DFT results

- clean (110) surface of RuAl, Ru atom (bonded to 7 C, and to 2 Al and 2 Ru of the surface) of intact adsorbed Ru(EtCp)2, coverage 1.00 per nm²: PBEsol ΔSCF on r2SCAN+rVV10 geometries (remark: its lab check passed, but had no case like this; partly dissociated, with a bond stretched by over 18%; its calibration, in a metal, may not carry over; at best metastable, as a reacted form is lower; less sure for a transition metal in a compound) core-level Ru 3d5/2 binding energy (from the Fermi level, calibrated to one measured line) 279.64 eV
- TMS-functionalized α-cristobalite SiO2(101) with 2.4 O-TMS and 2.4 OH per nm², Ru atom (in O4Ru; bonded to 4 O) of reacted RuO4 (turned into CH3O4Ru (with CH3 from the slab, on Si)), coverage 0.61 per nm²: r2SCAN ΔSCF on r2SCAN+rVV10 geometries (remark: its lab check passed, but had no case like this; one of several forms of this termination; its calibration, in a metal, may not carry over; other products may be lower; less sure, as electrons probably drifted into a level that the hole pulls down; functionals disagree widely; less sure for a transition metal in a compound) core-level Ru 3d5/2 binding energy (from the vacuum level of the adsorbate-free surface, calibrated to one measured line) 290.90 eV
- (0001) face of ruthenium with 25% of its hcp hollows filled by oxygen in a 2×2 superstructure, surface Ru atom (bonded to 9 Ru, and to F of the adsorbate; 1.2 Å below the adsorbate-free surface's top heavy atom) beside adsorbed atomic F, coverage 0.99 per nm²: PBEsol ΔSCF on r2SCAN+rVV10 geometries (remark: its lab check passed, but had no case like this) core-level Ru 3d5/2 binding energy (from the Fermi level, calibrated to one measured line) 280.06 eV, core-level Ru 3d5/2 binding-energy shift (relative to the substrate's own line) 0.07 eV
- bare Cu(111), Ru atom (in C5H5Ru; bonded to 5 C, and to 4 Cu of the surface) of the adsorbed product of the step RuCp2 → Ru(C5H5)* + C5H5*, coverage 1.14 per nm²: PBEsol ΔSCF on r2SCAN+rVV10 geometries (remark: its lab check passed, but had no case like this; its calibration, in a metal, may not carry over; the product may have lower forms; less sure for a transition metal in a compound) core-level Ru 3d5/2 binding energy (from the Fermi level, calibrated to one measured line) 279.35 eV
- clean (110) surface of RuO2: PBEsol ΔSCF on r2SCAN+rVV10 geometries (remark: its calibration, in a metal, may not carry over) core-level Ru 3d5/2 binding energy (interior line, in the bulk, from the Fermi level, calibrated to one measured line) 280.76 eV